Simulation summary

| Crystal | Space group | Case | Method | Remark | Result | expt. |
|---|---|---|---|---|---|---|
| tetragonal Zr₂CaSrO₆ | P4/mmm | - | r²SCAN | doubtful | hole mass (harmonic mean over directions) 1.282 m_e | - |
| tetragonal Sn₃MgO₄ | P4mm | - | r²SCAN+rVV10 | - | hole mass (harmonic mean over directions) 0.904 m_e | - |
| cubic Ag₃SO₄F | P4̄3m | -1.2% biaxial strain parallel to (001) | LDA | - | hole mass (harmonic mean over directions) 1.264 m_e; energy relative to the unstrained cell 0.499 meV/atom; mean in-plane stress, positive in tension -0.528 GPa | - |
| Y2S3 | Fddd | +1% biaxial strain in the (001) plane | r²SCAN | - | hole mass (harmonic mean over directions) 0.635 m_e; energy relative to the unstrained cell 1.578 meV/atom; mean in-plane stress, positive in tension 1.020 GPa | - |
| BeP2 | P21/c | at 2.5 GPa | GGA-PBEsol | - | hole mass (harmonic mean over directions) 0.401 m_e | - |
| brookite (titanium dioxide) | - | strained +6.75% in shear between [010] and [001] | r²SCAN | - | hole mass (harmonic mean over directions) 1.677 m_e; energy relative to the unstrained cell 14.86 meV/atom; shear stress 6.405 GPa | unstrained TiO2 (anatase, I41/amd): hole mass = 0.8 m_e (298 K) |
| monoclinic La₂Ba₂O₅ | P2₁/c | +1.5% biaxial strain parallel to (001) | GGA-PBEsol | doubtful | hole mass (harmonic mean over directions) 3.271 m_e | - |
| tetragonal SnPb₂SiP₄ | I4̄ | - | r²SCAN | doubtful: the gap is so narrow that the bands may be inverted | hole mass (harmonic mean over directions) 0.486 m_e | - |
| pyrochlore lanthanum zirconate | - | +2.4% biaxial strain in (111), no Poisson relaxation | r²SCAN | doubtful | hole mass (harmonic mean over directions) 0.905 m_e | - |
| Rh4Sb4SeS3 | R3 | +1.5% biaxial strain in the (0001) plane | r²SCAN | - | hole mass (harmonic mean over directions) 0.400 m_e; energy relative to the unstrained cell 6.285 meV/atom; mean in-plane stress, positive in tension 3.506 GPa | - |
| Kr | Fm-3m | - | rSCAN | doubtful | hole mass (harmonic mean over directions) 2.772 m_e | - |
| trigonal MgPbSrH₆ | P3m1 | - | LAK | - | hole mass (harmonic mean over directions) 0.698 m_e | - |